YAgBi2 (P4/nmm) / r2SCAN / phonon-limited resistivity at 300 K along the best direction in r2SCAN: 17.17 μΩ cm
TiMoB (Cmcm) / r2SCAN / phonon-limited resistivity at 300 K along the best direction in r2SCAN: 7.29 μΩ cm / ratio of the highest to the lowest resistivity by direction in r2SCAN: 4.49 / phonon-limited resistivity at 77 K by Ziman's formula in r2SCAN: 0.82 μΩ cm / rise of the phonon-limited resistivity with temperature at 300 K in r2SCAN: 0.431 % per K / Drude lifetime of the electrons at 300 K in r2SCAN: 17.4 fs / plasma energy in r2SCAN: 5.09 eV
Tc2Ge (I4/mmm) / r2SCAN / phonon-limited resistivity at 300 K along the best direction in r2SCAN: 16.18 μΩ cm
Sc3Ni2Si3 (Cmcm) / r2SCAN / phonon-limited resistivity at 300 K along the best direction in r2SCAN: 33.77 μΩ cm
Hf4BN3 (Pm-3m) / r2SCAN / phonon-limited resistivity at 300 K along the best direction in r2SCAN: 20.97 μΩ cm / ratio of the highest to the lowest resistivity by direction in r2SCAN: 1.00 / phonon-limited resistivity at 77 K by Ziman's formula in r2SCAN: 2.67 μΩ cm / rise of the phonon-limited resistivity with temperature at 300 K in r2SCAN: 0.425 % per K / Drude lifetime of the electrons at 300 K in r2SCAN: 7.1 fs / plasma energy in r2SCAN: 5.75 eV
Ta4SiC2 (Cmcm) / r2SCAN / phonon-limited resistivity at 300 K along the best direction in r2SCAN: 46.24 μΩ cm / ratio of the highest to the lowest resistivity by direction in r2SCAN: 1.33 / phonon-limited resistivity at 77 K by Ziman's formula in r2SCAN: 8.57 μΩ cm / rise of the phonon-limited resistivity with temperature at 300 K in r2SCAN: 0.388 % per K / Drude lifetime of the electrons at 300 K in r2SCAN: 9.7 fs / plasma energy in r2SCAN: 3.03 eV
Pt3ZnB (R-3m) / r2SCAN / phonon-limited resistivity at 300 K along the best direction in r2SCAN: 20.71 μΩ cm
Zr5O2N5 (C2/m) / r2SCAN / phonon-limited resistivity at 300 K along the best direction in r2SCAN: 26.27 μΩ cm